First-principles data

Sr2Zn3O5 (#71), (010) face, 6.3 Å film by HSE06 hybrid DFT => mean distance to the nearest neighbour 2.066 Å, distance between the film's outermost nuclei 4.485 Å, shortest distance between two atoms 1.870 Å
Pt3Cu (#166), (10-10) face, 3.9 Å film by DFT (PBEsol) => mean distance to the nearest neighbour 2.573 Å, distance between the film's outermost nuclei 3.068 Å, shortest distance between two atoms 2.473 Å
Ti2Ta2Nb2C3 (#12), (001) face, 21.7 Å film by DFT (PBEsol) => mean distance to the nearest neighbour 2.123 Å, distance between the film's outermost nuclei 19.41 Å, shortest distance between two atoms 2.084 Å
Na2CN2 (C2/m), (100) surface, 14.2 Å film by HSE06 hybrid DFT => mean distance to the nearest neighbour 1.700 Å, distance between the film's outermost nuclei 13.39 Å, shortest distance between two atoms 1.226 Å
HfMoSi4 (P4/mmm), (101) surface, 12.0 Å film by r2SCAN meta-GGA => mean distance to the nearest neighbour 2.577 Å, distance between the film's outermost nuclei 10.83 Å, shortest distance between two atoms 2.481 Å
Rb2Se5 (C2/m), (010) surface, 8.5 Å film by HSE06 hybrid DFT => mean distance to the nearest neighbour 2.668 Å, distance between the film's outermost nuclei 7.824 Å, shortest distance between two atoms 2.327 Å
Zr2AuGe2 (#127), (100) face, 6.8 Å film by r2SCAN meta-GGA => mean distance to the nearest neighbour 2.628 Å, distance between the film's outermost nuclei 5.484 Å, shortest distance between two atoms 2.504 Å
Mg2Zn2S3Te (#8), (010) face, 4.0 Å film by HSE06 hybrid DFT => mean distance to the nearest neighbour 2.328 Å, distance between the film's outermost nuclei 3.417 Å, shortest distance between two atoms 2.254 Å
Rh2Ni (#164), (10-10) face, 6.8 Å film by DFT (PBEsol) => mean distance to the nearest neighbour 2.488 Å, distance between the film's outermost nuclei 5.832 Å, shortest distance between two atoms 2.351 Å
Mg2Y3Au3Zn (#38), (010) face, 13.0 Å film by r2SCAN meta-GGA => mean distance to the nearest neighbour 2.819 Å, distance between the film's outermost nuclei 11.40 Å, shortest distance between two atoms 2.727 Å
MnIr2Ni6 (P-1), (001) surface, 21.6 Å film by r2SCAN meta-GGA (remark: not the ground state) => mean distance to the nearest neighbour 2.454 Å, distance between the film's outermost nuclei 20.94 Å, shortest distance between two atoms 2.373 Å
MnFeSn4 (#97), (100) face, 9.7 Å film by DFT (PBEsol) => mean distance to the nearest neighbour 2.620 Å, distance between the film's outermost nuclei 8.780 Å, shortest distance between two atoms 2.578 Å
Ti5WRu4 (#123), (110) face, 8.6 Å film by r2SCAN meta-GGA => mean distance to the nearest neighbour 2.593 Å, distance between the film's outermost nuclei 6.518 Å, shortest distance between two atoms 2.511 Å
FeCoPt (#107), (110) face, 3.8 Å film by DFT (PBEsol) => mean distance to the nearest neighbour 2.382 Å, distance between the film's outermost nuclei 1.902 Å, shortest distance between two atoms 2.308 Å
Y2Sc2CSb2 (#139), (100) face, 11.1 Å film by r2SCAN meta-GGA => mean distance to the nearest neighbour 2.545 Å, distance between the film's outermost nuclei 9.292 Å, shortest distance between two atoms 2.172 Å
CaPb4S5 (#71), (001) face, 10.4 Å film by r2SCAN meta-GGA => mean distance to the nearest neighbour 2.873 Å, distance between the film's outermost nuclei 8.272 Å, shortest distance between two atoms 2.848 Å